First-principles data

In7GaP5As3 in P3m1, neutral P vacancy (site 3 of 5), 48-atom cell by DFT (r2SCAN) → mean outward relaxation of the nearest neighbours around the defect -0.313 Å, largest displacement of a host atom 0.646 Å